DFT results

[HSE06] cubic boron nitride (F-43m), Cr on the B site (CrB), charge -1, spin 2, about Cs symmetry, nucleus: B with 4 N at 1.51 to 1.59 Å, 2.58 Å from the atom with the most spin, mean of 4 alike (remark: in a test radical the isotropic part was over 25% off the all-electron value): ¹¹B isotropic HFCC = 3.08 MHz, dipolar hyperfine coupling T of ¹¹B (A∥ = a_iso + 2T) = 1.25 MHz